Computed values

Crystal & System & Method & Remark & Result \\
\hline
(100) surface of molybdenum, initially bare, with 1.3 nitrogen atoms added per square nanometer & recoil ejection of MoN from the surface, recoil of 8.047 eV along the outward normal given to the entire MoN group with the ligands it shares with neighbours, 9 Mo–Mo and 4 N–Mo bonds to the surface, Mo 0.60 Å beneath the top atom, cell area 0.79 nm², 0 K, one trajectory, leaving fragment counted as the kicked atoms and ligands that stayed on, excluding any that detached & r²SCAN molecular dynamics & - & rise of the departing fragment at 15.04 fs 0.54 angstrom; rise of the departing fragment at 30.85 fs 1.01 angstrom; rise of the departing fragment at 53.29 fs 1.53 angstrom; rise of the departing fragment at 75.75 fs 2.03 angstrom; rise of the departing fragment at 101.01 fs 2.52 angstrom; rise of the departing fragment at 145.92 fs 3.03 angstrom \\
HF-modified (6.9 nm⁻²) reconstructed a-Si3N4 surface with NH2 and NH & recoil ejection of SiF2 from the surface, simulated at 0 K in a 1.16 nm² cell, one trajectory: SiF2 (2 Si-N bonds to the surface, Si 3.41 Å below the highest atom) kicked as a whole along the outward normal with 14.59 eV, the departing fragment being the kicked atoms plus any ligands held on them, less any that have broken away & r²SCAN molecular dynamics & a learned potential made the glass & rise of the departing fragment at 158.86 fs 3.50 angstrom; rise of the departing fragment at 209.94 fs 4.01 angstrom \\